[PW91] SnHfSSe3, isolated sheet (remark: doubtful): work function = 6.00 eV
[r2SCAN+rVV10] CuI2, isolated sheet: work function = 6.00 eV
[HSEsol] CrAsSe4, sheet, -3% biaxial strain in its plane (remark: doubtful: this k-mesh is coarse for a metal): work function = 5.62 eV
[PBE] MoReS4, isolated sheet, -2.4% biaxial strain in its plane: work function = 4.52 eV
[r2SCAN] Pb2CrWTe6, isolated sheet: work function = 4.94 eV
[PBEsol] Ge2N2Te, isolated sheet: work function = 5.28 eV
[PBEsol] Nb2SSe3, isolated sheet: work function = 5.66 eV
[PBEsol] NbSSe, sheet, +4.5% uniaxial strain in its plane, at right angles to a shortest lattice vector, other dimensions held (remark: doubtful): work function = 5.75 eV
[PBE] Ta2NiSe5, isolated sheet: work function = 4.97 eV
[PBE] NbSe2, sheet, +2% uniaxial strain along a shortest lattice vector: work function = 4.91 eV
[PBEsol] CrNb2S6, sheet: work function = 5.77 eV
[PBEsol] Mo2ReS3Se3, isolated sheet, +0.75% biaxial strain in its plane (remark: doubtful): work function = 4.06 eV
[PBE] LaNbSe6, isolated sheet (remark: doubtful): work function = 5.74 eV
[LDA] GeSb2Se4, isolated sheet, +2% biaxial strain in its plane (remark: doubtful): work function = 5.99 eV
[PBEsol] Zr3SSe2Te3, isolated sheet (remark: doubtful): work function = 5.09 eV
[PBEsol] AuF2, isolated sheet: work function = 6.24 eV
[PBEsol] MoZrTaTe6, sheet: work function = 4.68 eV
[HSE06] BiGaSe2Te, sheet, on the lattice of BiSbSe2Te (remark: doubtful): work function = 6.05 eV
[r2SCAN] TiSnSSe3, sheet, +3% uniaxial strain along a shortest lattice vector, other dimensions held: work function = 6.20 eV
[PBE] Si, isolated sheet: work function = 4.60 eV
[PBE] Zr2TeS2Se, sheet (remark: doubtful): work function = 5.14 eV
[PBE] Fe2PCl, isolated sheet (remark: doubtful): work function = 5.53 eV
[LDA] CrS2, isolated sheet: work function = 5.22 eV
[PBEsol] CoCrS2Br2, sheet, -0.8% biaxial strain in its plane (remark: doubtful): work function = 5.49 eV
[r2SCAN] Ti2SSe3, isolated sheet, +1.5% uniaxial strain in its plane, at right angles to a shortest lattice vector: work function = 5.42 eV
[WC] FeTe, isolated sheet, on the lattice of FeSe: work function = 4.42 eV
[PBEsol] SnTiS2Se2, isolated sheet (remark: doubtful): work function = 5.75 eV
[LDA] ZrSeTe, isolated sheet, -1% uniaxial strain in its plane, at right angles to a shortest lattice vector: work function = 5.12 eV
[PBE] ZrSiCSn, isolated sheet (remark: doubtful): work function = 4.50 eV
[r2SCAN] Ga, isolated sheet: work function = 4.15 eV
[PBE] CdO, isolated sheet, -1.2% biaxial strain in its plane: work function = 4.14 eV
[PBE] CrMoO6, isolated sheet, on the lattice of WMoO6 (remark: doubtful): work function = 8.08 eV